HSE06 ΔSCF on r2SCAN+rVV10 geometries gives an F atom (bonded to Ga of the surface) of reacted F2 (split into F (on As) and F (on Ga)) on pristine GaAs (110) facet (coverage 0.74 per nm²) (remark: its lab check passed, but had no case like this; other products may be lower) a BE(F 1s) relative to E_vac of the surface prior to adsorption (single-line experimental calibration) of 688.04 eV.
PBEsol ΔSCF on r2SCAN+rVV10 geometries gives an F atom (bonded to S; F-S 1.57 Å; one of 2 alike) of intact adsorbed SF4 on OH-terminated amorphous HfO2 (6.7 OH nm⁻²) (coverage 0.84 per nm²) (remark: its lab check passed, but had no case like this; one small patch, and a learned potential made the glass; less sure, as electrons probably drifted into a level that the hole pulls down) a BE(F 1s) relative to E_vac of the surface prior to adsorption (single-line experimental calibration) of 692.75 eV.
r2SCAN ΔSCF on r2SCAN+rVV10 geometries predicts that an F atom (in F4Mo; bonded to Mo; F-Mo 1.83 Å) of reacted MoF6 (split into F4Mo (on Ga and O) and 2 × F (on Ga)) on pristine β-Ga2O3(010) (coverage 0.73 per nm²) (remark: its lab check passed, but had no case like this; the surface is metastable, as it has a lower form; other products may be lower; less sure, as electrons probably drifted into a level that the hole pulls down) has a BE(F 1s) relative to E_vac of the surface prior to adsorption (single-line experimental calibration) of 690.89 eV.
r2SCAN ΔSCF on r2SCAN+rVV10 geometries gives an F atom (bonded to Ti of the surface; one of 3 alike) of reacted SF4 (split into S (on Si and Ti), 3 × F (on Ti) and F (on Si and Ti)) on clean (001) face of TiSi2 in the C54 structure (coverage 0.64 per nm²) (remark: its lab check passed, but had no case like this; the thin slab distorts; the surface is metastable, as it has a lower form; other products may be lower) a F 1s core-level binding energy relative to EF (calibrated against one experimental peak) of 683.70 eV.